Formula	Space group	Method	Calculated largest gap near E_F [eV]	Calculated gap between the highest occupied and lowest unoccupied levels [eV]
AlIn3N4	P-43m, cubic	r²SCAN+rVV10	0.835	0.835